Simulation summary

[DFT-PBEsol] Sc₂MnS₃ (Immm) (remark: not the ground state): average distance d_avg from Mn to the 6 nearest atoms = 2.540 Å
[DFT-PBE] LaMn₂Ir₂As₁₂ (C2/m): average distance d_avg from Mn to the 6 nearest atoms = 2.383 Å
[DFT-PBEsol] ScMn₂S₃ (Immm): average distance d_avg from Mn to the 6 nearest atoms = 2.535 Å
[DFT-PBEsol] Ca₂Ti₂MnO₈ (C2/m): average distance d_avg from Mn to the 6 nearest atoms = 1.892 Å, average distance d_avg from Ti to the 6 nearest atoms = 1.969 Å